DFT results

Crystal	Symmetry	Theory	Cell volume per atom [A^3/atom]
CoGa₂Al₆	P6̄2m	BEEF-vdW	16.0
Rb2TlInBr4	P2/m	DFT-r2SCAN	39.3